- Pt₂Na₄S₂TeSe in Cm, monoclinic: PET-OMAD-S (machine-learned potential) (remark: without LO-TO splitting) highest phonon wavenumber at q = 0 (without LO–TO splitting) 317 cm^-1